{"formula": "beta-silicon nitride", "case": "N_Si, charge -1, C1 symmetry, local vibrational mode: the highest of 2 found about its light atoms, mainly a stretch of N-N", "xc": "RPBE at r2SCAN's lattice", "remark": "the defect has a further local mode, which wasn't calculated; may lie within the host's longitudinal optical band", "harmonic wavenumber [cm-1]": 1105}